Al1 Ru2 Sc2 [Immm] was studied in MACE-MPA-0 (machine-learned potential), where its energy of formation equals -0.54 eV/atom.
Ga1 Ni1 Y2 [P4/mmm] was studied in MACE-MPA-0 (machine-learned potential), where its elastic constant C44 equals 38.57 GPa, its Poisson's ratio (Hill average) equals 0.285, its longitudinal speed of sound in a polycrystal equals 4.415 km/s, its transverse speed of sound in a polycrystal equals 2.422 km/s and its elastic Debye temperature equals 289.8 K.
Ga1 O3 Si1 [P3̄1m] was studied in BEEF-vdW, where its volume equals 11.9 Å³/atom.
Within PBEsol, Ir1 Mg1 Pt1 Zn1 [F4̄3m] is found to have an energy of formation of -0.42 eV/atom.